Calculated properties

formula; functional; shortest W-W distance [Å]
Σ41 (910)[001] symmetric tilt grain boundary in bcc W; r²SCAN; 2.59